Simulation summary

Crystal, Space group, Case, experiment, Theory, Result
MoReSe4, Cm, "sheet, 1 layer", -, PBE+D3(BJ), workfunction 4.31 eV
ordered CdS0.4Se0.4Te0.2, "I-4m2, no. 119", "(100) face, 6.5 Å thick film", -, GGA-PBEsol, ionization potential (IP) 5.31 eV
HfInO6TlZr, "Cm, no. 8", -, -, GGA-PBEsol, mean atomic volume 19.7 Å³ per atom
ordered GaP0.5As0.5, "Pmn21, no. 31", "(100) face, 3.9 Å thick film", -, HSE06@PBE, ionization potential (IP) 5.81 eV
IrNiAs, P4/nmm, "neutral Ir-on-Ni antisite, 24-atom cell, from the pure elements", -, GGA-PBEsol, E_f 1.32 eV
Bi2Te3, "R-3m, no. 166", "nanosheet, 1-layer", Bi2Te3 (R-3m): electron affinity = 5.2 eV, LDA, EA 4.61 eV
Cu3In2AlO6, C2/m, -, -, GGA-PBEsol, K0 146 GPa
ordered Sn0.75Si0.25O2, "Cmmm, no. 65", "chlorine at the oxygen position (next to 1 Si and 2 Sn), 1 of 16 replaced", -, GGA-PBE, calculated widest DOS gap near the Fermi level EF 0.472 eV; calculated energy of the lowest unoccupied state relative to the highest occupied state 0.000 eV
ordered Sc0.5In0.5N, "I41/amd, no. 141", "(001) face, 6.8 Å thick film", -, LDA, surface energy γ 1.24 J/m²
TiW3, "C2/m, no. 12", "(100) face, 13.4 Å thick film", -, GGA-PBEsol, calculated band gap 0.00 eV
ordered Si0.5Ge0.5O2, "P21, no. 4", "(100) face, 4.4 Å thick film", -, GGA-PBEsol, slab thickness between the outermost nuclei 2.337 Å; shortest interatomic distance 1.615 Å
AlBaO6PbTa, "F-43m, no. 216", -, -, GGA-PBEsol, K0 182 GPa
GeSb2SnTe5, "Cm, no. 8", "(010) face, 6.1 Å thick film", -, MACE-MPA-0 (machine-learned potential), surface energy γ 0.08 J/m²
SnGeSe2, Pmc21, -, -, HSE06@PBE, calculated lowest direct bandgap 1.200 eV
ZrGe2O6, C222, -, -, GGA-PBE, electron effective mass 0.95 m_0
ordered SnS0.5Se0.5, -, nanosheet, -, GGA-PBE, ionization potential (IP) 4.02 eV